Calculated properties

- MgSO4 (anhydrous magnesium sulfate) (I4_1/amd, No. 141), (100) facet, 9.9 Å film: LAK (remark: doubtful: it includes the strain energy of another functional's geometry) surface energy per unit area 0.44 J/m^2